First-principles data

| Crystal | Symmetry | System | experiment | Functional | Remark | Result |
|---|---|---|---|---|---|---|
| Cs3H2F | Immm, No. 71 | - | - | r2SCAN+D3(BJ)-ATM+SOC | - | mean atomic volume 29.6 Å³ per atom |
| (110)-oriented Ta5Rh surface | P4/mmm, No. 123 | slab thickness = 6.9 Å | - | DFT-r2SCAN | - | E_surf 2.70 J m-2 |
| (010)-oriented AgBi2S3Cl surface | P2_1/m, No. 11 | slab thickness = 9.9 Å | - | DFT-PBEsol | - | E_surf 0.48 J m-2 |
| Cu2NiAsS4 | I-42m | (100) surface, 13.0 Å film | - | vdW-DF-C09 | - | workfunction 5.06 eV |
| VSnS4 | Pmn2_1, No. 31 | sheet, 1 ML | - | DFT (LDA) | - | electronic DOS in a window of about ±0.2 eV centered on the Fermi energy 0.420 states/eV per atom; spin polarization near the Fermi level 70.96 %; largest local magnetic moment (spin contribution) 0.968 Bohr magnetons |
| CoPtCu2 | I-4m2 | (100) surface, 7.4 Å film | - | DFT-r2SCAN | doubtful | electronic DOS in a window of about ±0.2 eV centered on the Fermi energy 0.453 states/eV per atom; spin polarization near the Fermi level -44.05 % |
| ordered Ga0.25Al0.75As0.5Sb0.5 | P3m1, No. 156 | Cd_Ga defect, 1/4 substitution | - | DFT-r2SCAN | - | substitution energy E_sub 0.57 eV |
| A15 Nb3Ir | - | Lu_Ir defect, 12.5% Lu-doped | - | MS0 | - | electronic DOS in a window of about ±0.4 eV centered on the Fermi energy 0.775 states/eV per atom |
| Hf3AlN | Cmcm | Ca substituting for Hf (14-fold site), 16.7% Ca | - | mBEEF | - | electronic DOS in a window of about ±0.4 eV centered on the Fermi energy 0.513 states/eV per atom |
| Ir2Si | Fm-3m, No. 225 | - | - | r2SCAN+SOC | - | electronic DOS in a window of about ±0.4 eV centered on the Fermi energy 0.727 states/eV per atom |
| RuAgBi2O6 | R3, No. 146 | - | - | PBEsol+DMFT | - | largest persistent d-electron local moment in the paramagnet 2.280 Bohr magnetons; maximum equal-time d-shell moment 2.608 Bohr magnetons |
| ZrTa3Ga2 | Fmm2, No. 42 | - | - | DFT-PBEsol | - | electronic DOS in a window of about ±0.4 eV centered on the Fermi energy 0.486 states/eV per atom |
| WO3 | P4/nmm | - | - | DFT-r2SCAN | doubtful: two programs disagree under PBEsol | elastic stiffness c33 200.4 GPa; ν (Hill average) 0.262; polycrystalline longitudinal elastic wave velocity vl 6.716 km/s |
| LuHCl | R-3m, No. 166 | sheet, 1 ML | - | r2SCAN+D3(BJ) | - | electronic DOS in a window of about ±0.2 eV centered on the Fermi energy 0.130 states/eV per atom |
| As2O3 | P21 | - | As2O3 (monoclinic, P21/c): band gap = 4.0 eV | HSE06+D3 | - | calculated E_gap 4.65 eV |
| Sc8C3O | R-3m, No. 166 | W_Sc defect (next to 3 C), 1/16 substitution | - | TM | doubtful: it includes the strain energy of another functional's geometry | substitution energy E_sub 0.67 eV |
| (11-20)-oriented ordered Sn0.5Si1.5GeC surface | P3m1, No. 156 | slab thickness = 5.4 Å | - | DFT-r2SCAN | - | average nearest-neighbor distance ⟨dNN⟩ 2.056 Å; film thickness (nucleus to nucleus) 4.712 Å; smallest interatomic separation 1.540 Å |
| LiIrPb2O6 | R3, No. 146 | neutral Li_i defect, simulation box of 30 atoms | - | optB88-vdW | - | electronic DOS in a window of about ±0.4 eV centered on the Fermi energy 0.405 states/eV per atom |
| MnAl | I4_1/amd, No. 141 | - | - | AM05 | - | calculated E_gap 0.00 eV |
| LuSBr | Pmmn, No. 59 | As_S defect, 1/8 substitution | - | vdW-DF-C09 | - | total magnetization of the cell 1 Bohr magnetons; largest local magnetic moment (spin contribution) 0.547 Bohr magnetons |
| Ta3Ir5 | Pbam, No. 55 | - | - | DFT-r2SCAN | - | mean atomic volume 15.5 Å³ per atom |
| Ti2Ag | P2/m, No. 10 | - | - | DFT-PBEsol | - | electronic DOS in a window of about ±0.4 eV centered on the Fermi energy 1.529 states/eV per atom; spin polarization near the Fermi level 3.77 %; largest local magnetic moment (spin contribution) 0.331 Bohr magnetons |
| AuPO4 | C2/c | Se substituting for O (site 2 of 2), 12.5% Se | - | DFT-PBEsol | doubtful | lattice constant c 7.634 Å |
| ordered Sn0.4Ge0.6 | C2/m, No. 12 | In_Ge defect (site 2 of 3), 1/18 substitution | - | DFT-PBEsol | - | substitution energy E_sub 0.12 eV |